With r2SCAN, we obtain for SnSi<sub>5</sub>C<sub>3</sub>Ge<sub>3</sub> [#8] a calculated bandgap energy of 0.00 eV.

Calculations on ordered CdS<sub>0.6</sub>Se<sub>0.4</sub> [#119] with r2SCAN yield an elastic constant C<sub>33</sub> of 67.76 GPa, an elastic constant C<sub>44</sub> of 24.05 GPa, a ν<sub>H</sub> of 0.369, a longitudinal sound speed in the polycrystalline material of 3.933 km s⁻¹, a transverse sound velocity v<sub>t</sub> of the polycrystalline aggregate of 1.790 km s⁻¹ and a Θ<sub>D</sub> (elastic) of 200.9 K.